First-principles data

* the gas-phase reaction Ta(SiH3)Cl4 → Ta(SiH3)Cl3 + Cl: a collision-limit estimate on ωB97M-V//PBE0-D3(BJ) (remark: not checked against measurements) upper-bound log10 k(p→∞) at 200 °C, with k in s⁻¹ -23.6, upper-bound log10 k(p→∞) at 300 °C, with k in s⁻¹ -16.6, upper-bound log10 k(p→∞) at 400 °C, with k in s⁻¹ -11.6
* the gas-phase reaction Rh(iPr-amd)(C2H4)2 → Rh(C2H4)2 + iPr-amd, iPr-amd: N,N'-diisopropylacetamidinato: a collision-limit estimate on ωB97M(2)//PBE0-D3(BJ) (remark: not checked against measurements; far from the other functionals) upper-bound log10 k(p→∞) at 200 °C, with k in s⁻¹ -17.3, upper-bound log10 k(p→∞) at 300 °C, with k in s⁻¹ -10.6, upper-bound log10 k(p→∞) at 400 °C, with k in s⁻¹ -5.9
* gas-phase reaction PtCl → Pt + Cl: a collision-limit estimate on r²SCAN-D4//PBE0-D3(BJ) (remark: not checked against measurements; spin-orbit coupling is treated only roughly; a ground state's spin is unsure; the program warned about an electronic state) upper-bound log10 k(p→∞) at 200 °C, with k in s⁻¹ -20.0, upper-bound log10 k(p→∞) at 300 °C, with k in s⁻¹ -13.9, upper-bound log10 k(p→∞) at 400 °C, with k in s⁻¹ -9.6
* gas-phase reaction LaCp2(OiPr) → LaCp2 + OiPr: a collision-limit estimate on ωB97M(2)//PBE0-D3(BJ) (remark: not checked against measurements) upper-bound log10 k(p→∞) at 200 °C, with k in s⁻¹ -35.1, upper-bound log10 k(p→∞) at 300 °C, with k in s⁻¹ -25.8, upper-bound log10 k(p→∞) at 400 °C, with k in s⁻¹ -19.3
* the gas-phase reaction InH2F → InHF + H: a collision-limit estimate on PBE0-D3(BJ) (remark: not checked against measurements) upper-bound log10 k(p→∞) at 200 °C, with k in s⁻¹ -13.8, upper-bound log10 k(p→∞) at 300 °C, with k in s⁻¹ -8.4, upper-bound log10 k(p→∞) at 400 °C, with k in s⁻¹ -4.7
* gas-phase reaction Zr(OH)4 → Zr(OH)3 + OH: a collision-limit estimate on ωB97M(2)//PBE0-D3(BJ) (remark: not checked against measurements) upper-bound log10 k(p→∞) at 200 °C, with k in s⁻¹ -40.6, upper-bound log10 k(p→∞) at 300 °C, with k in s⁻¹ -30.7, upper-bound log10 k(p→∞) at 400 °C, with k in s⁻¹ -23.8
* the gas-phase reaction SiMe3(StBu) → SiMe3 + StBu: a collision-limit estimate on ωB97M-V//PBE0-D3(BJ) (remark: not checked against measurements) upper-bound log10 k(p→∞) at 200 °C, with k in s⁻¹ -22.6, upper-bound log10 k(p→∞) at 300 °C, with k in s⁻¹ -15.3, upper-bound log10 k(p→∞) at 400 °C, with k in s⁻¹ -10.1
* gas-phase reaction AlCpMe2 → AlMe2 + Cp: a collision-limit estimate on ωB97M(2)//PBE0-D3(BJ) (remark: not checked against measurements) upper-bound log10 k(p→∞) at 200 °C, with k in s⁻¹ -18.3, upper-bound log10 k(p→∞) at 300 °C, with k in s⁻¹ -11.7, upper-bound log10 k(p→∞) at 400 °C, with k in s⁻¹ -7.1
* gas-phase reaction InCl2(Me-amd) → InCl(Me-amd) + Cl, Me-amd: N,N'-dimethylacetamidinato: a collision-limit estimate on PBE0-D3(BJ) (remark: not checked against measurements) upper-bound log10 k(p→∞) at 200 °C, with k in s⁻¹ -26.0, upper-bound log10 k(p→∞) at 300 °C, with k in s⁻¹ -18.4, upper-bound log10 k(p→∞) at 400 °C, with k in s⁻¹ -13.2
* gas-phase reaction Sn(allyl)Me3 → SnMe3 + allyl: a collision-limit estimate on CCSD(T)//PBE0-D3(BJ) (remark: not checked against measurements; the program warned about an electronic state) upper-bound log10 k(p→∞) at 200 °C, with k in s⁻¹ -7.6, upper-bound log10 k(p→∞) at 300 °C, with k in s⁻¹ -3.0, upper-bound log10 k(p→∞) at 400 °C, with k in s⁻¹ 0.2
* gas-phase reaction ReF2 → ReF + F: a collision-limit estimate on PBE0-D3(BJ) (remark: not checked against measurements; a ground state's spin is unsure) upper-bound log10 k(p→∞) at 200 °C, with k in s⁻¹ -44.7, upper-bound log10 k(p→∞) at 300 °C, with k in s⁻¹ -34.0, upper-bound log10 k(p→∞) at 400 °C, with k in s⁻¹ -26.5
* gas-phase reaction Sn(tfac)2 → Sn(tfac) + tfac, tfac: trifluoroacetylacetonato: a collision-limit estimate on ωB97M-V//PBE0-D3(BJ) (remark: not checked against measurements) upper-bound log10 k(p→∞) at 200 °C, with k in s⁻¹ -19.4, upper-bound log10 k(p→∞) at 300 °C, with k in s⁻¹ -12.3, upper-bound log10 k(p→∞) at 400 °C, with k in s⁻¹ -7.2
* gas-phase reaction LaPhCl2 → LaCl2 + Ph: a collision-limit estimate on ωB97M(2)//PBE0-D3(BJ) (remark: not checked against measurements) upper-bound log10 k(p→∞) at 200 °C, with k in s⁻¹ -18.4, upper-bound log10 k(p→∞) at 300 °C, with k in s⁻¹ -11.9, upper-bound log10 k(p→∞) at 400 °C, with k in s⁻¹ -7.3
* gas-phase reaction Sn(acnac)2 → Sn(acnac) + acnac, acnac: 4-methylamino-3-penten-2-onato: a collision-limit estimate on CCSD(T)//PBE0-D3(BJ) (remark: not checked against measurements) upper-bound log10 k(p→∞) at 200 °C, with k in s⁻¹ -14.2, upper-bound log10 k(p→∞) at 300 °C, with k in s⁻¹ -7.9, upper-bound log10 k(p→∞) at 400 °C, with k in s⁻¹ -3.6
* gas-phase reaction [Ga(OtBu)]2 → 2 Ga(OtBu): a collision-limit estimate on r²SCAN-D4//PBE0-D3(BJ) (remark: not checked against measurements) upper-bound log10 k(p→∞) at 200 °C, with k in s⁻¹ 7.2, upper-bound log10 k(p→∞) at 300 °C, with k in s⁻¹ 9.4, upper-bound log10 k(p→∞) at 400 °C, with k in s⁻¹ 10.9
* gas-phase reaction Ru(EtCp)Et(CO)2 → Ru(EtCp)Et(CO) + CO: a collision-limit estimate on ωB97M(2)//PBE0-D3(BJ) (remark: not checked against measurements) upper-bound log10 k(p→∞) at 200 °C, with k in s⁻¹ 2.0, upper-bound log10 k(p→∞) at 300 °C, with k in s⁻¹ 4.8, upper-bound log10 k(p→∞) at 400 °C, with k in s⁻¹ 6.8